reaction Ru(C2H5)* + O* → Ru(CH3CH)* + OH* on the Ru(0001) surface by rev-vdW-DF2 (remark: this method missed its lab check) → Ea relative to separately adsorbed reactants 1.36 eV
gaseous MoO(NH2)2⁻, doublet, anion of: diamidooxomolybdenum by PBE0-D3(BJ)//ωB97X-D3(BJ) → electronic energy of the S = 3/2 state relative to the S = 1/2 state 0.19 eV
amorphous Al2O3 surface bearing 7.2 OH groups per nm², reaction [C4H10O3P]* + Mo(cht)(CO)3 → [C4H10O3P]Mo(cht)(CO)2* + CO (Mo(cht)(CO)3 = tricarbonyl(cycloheptatriene)molybdenum) at a full inhibitor layer of butylphosphonic acid (bound by BuPO3H2 + OH* → PC4H10O3* + H2O; 5.4 per nm²), less one molecule per cell,, surface cell area 1.11 nm², p = 10 Pa by transition-state theory on HSE06-D3(BJ)//r²SCAN+rVV10 (remark: not checked against measurements; an unconfirmed saddle; one patch of a glass that a learned potential made; the reference layer relaxed to a lower form; the separated products may be too high; the slab has a lower form; with estimated vibrations) → log10(r_net / s⁻¹) per site at 150 °C, competing reactions neglected -20.7, log10(r_net / s⁻¹) per site at 250 °C, competing reactions neglected -17.1, log10(r_net / s⁻¹) per site at 350 °C, competing reactions neglected -14.6
one H substituting for O in amorphous In-Ga-Zn oxide (In:Ga:Zn = 1:3:2), defect charge -1, H lying 2.23 Å from the closest O and bound to Ga at 1.69 Å and to Zn at 1.85 and 1.87 Å by r2SCAN (remark: a learned potential made the glass; this method's wavenumbers just missed their lab check) → highest harmonic vibrational frequency of H 1480 1/cm, H Bader charge -0.47 e
a-In–Ga–Zn–O with cation ratio In:Ga:Zn = 1:2:1, Zn atom (bonded to 5 O at 1.96 to 2.19 Å), no defects, quench #2 by r2SCAN (remark: such values missed their lab check; a learned potential made the glass) → C_Q (e²qQ/h) of ⁶⁷Zn -22.8 MHz, quadrupolar asymmetry 0.44
wurtzite AlN co-doped with Ca (16.7% of cation sites) and Hf (16.7% of cation sites), film orientation (0001), -1% biaxial strain, Al32Ca8Hf8N48 simulation cell, one quasi-random structure by PBEsol (remark: not checked against measurements) → lattice constant a 3.270 Å, lattice parameter c 5.190 Å
alpha-quartz SiO2 (P3221), P on Si's site next to a vacancy of O, net spin 0 μB at charge +3 and 1 μB at charge +2, in a metastable form at charge +3 by DD-r²SCAN (remark: the pair isn't bound at some charges; an unsure charge correction) → ΔQ in the one-dimensional configuration coordinate diagram (+3/+2) 4.57 amu^½ Å, maximum atomic displacement between charge states +3 and +2 0.59 Å
a-InGaZnO4 obtained at a quenching rate of 3 K ps⁻¹, O atom (bonded to 3 In and 1 Zn at 1.98 to 2.19 Å), no defects, quench #7 by HSE06 on r²SCAN geometries (remark: such values missed their lab check; a learned potential made the glass) → oxygen-17 quadrupolar coupling C_Q 1.36 MHz
BPSG (Si28B6P4O75 model, Si:B:P = 14:3:2), reaction Si-O + H2O → Si-OH + H-O of one molecule with one Si-O bond, transition state for attack on a representative 1.61 Å Si–O bond, attacked Si coordinated by 4 O, leaving O by 2 Si at 144° to that bond by r²SCAN+rVV10 (remark: the glass is a bond-switching model) → imaginary vibrational frequency with the remaining glass atoms frozen 466 1/cm, internuclear distance r between the attacked silicon and the leaving oxygen 1.93 Å, Si···O separation of the attacked centre and the guest molecule's O 1.79 Å, distance between the attacking molecule's oxygen and the transferring hydrogen 1.35 Å, O···H distance (leaving atom to transferred atom) 1.10 Å
diamond cubic Si (Fd-3m), S on Si's site next to a vacancy of Si, charge +1, spin 1/2, about Cs symmetry, nucleus: Si with 3 Si at 2.34 Å, with the most spin by DD-PBE0 on HSE06 geometries → site spin magnetisation (Voronoi-cell integration) 0.488 electrons
hydroxylated m-HfO2(-111) with terminal and bridging OH coverages of 2.3 and 2.3 nm⁻², Cl atom (bonded to Hf, and to Hf of the surface; accepting an H bond from O; one of 2 alike) of intact adsorbed HfCl4, surface coverage 0.76 nm⁻² by PBEsol ΔSCF on r²SCAN+rVV10 geometries (remark: its lab check passed, but had no case like this; partly dissociated, with a bond stretched by over 18%; at best metastable, as a reacted form is lower; a bond of the surface opens) → binding energy Eb of the chlorine 2p3/2 level with respect to the vacuum level of the surface without adsorbates (calibrated to one measured line) 203.75 eV
amorphous In-Ga-Zn oxide (In:Ga:Zn = 3:1:1), Zn atom (bonded to 5 O; 3.74 Å from the defect) at interstitial H (charge -1; as H on metal; nearest metals In at 1.9 Å, In at 1.9 Å, Ga at 2.7 Å, Zn at 3.0 Å and Zn at 3.0 Å) by r2SCAN (remark: not checked against measurements; a learned potential made the glass; usually not the lowest form at this charge; includes a lasting rearrangement of the glass; without the cell's charged background, about 0.2 eV higher per unit of positive charge; with the core hole its sign may differ) → initial-state ΔBE(Zn 1s) vs. the Zn mean in the defect-free film -0.24 eV, change in the atom's initial-state Zn 1s binding energy on introducing the defect -0.03 eV